DFT results

With r²SCAN, we obtain for Ca4PBiCl2 (P2/m) a mean electron effective mass of 0.41 m_e.